With a mean-field microkinetic model on r²SCAN+rVV10//rev-vdW-DF2 (worse than guessing on published processes), we obtain for HCOOH-based thermal ALD of ruthenium from [Ru(acac)2(CO)2] on Ru(10-11) (doses: 10 Pa for 2 s then 100 Pa for 10 s, with 5 s purges, acac: acetylacetonate) (remark: this model missed its lab check; the precursor already loosens a ligand as it lands; the model has no sink for the precursor's carbon, so any that stays limits growth; self-limited growth, with solid C favoured) a net Ru growth per cycle at 300 °C of 0.36 atoms/nm².